First-principles data

Formula, Symmetry, Case, Functional, Elastic strain energy [meV/atom], Mean in-plane normal stress in the tension-positive convention [GPa]
Li3AgCl4, R3m, -1% biaxial strain in the (0001) plane, PBEsol, 0.463, -0.345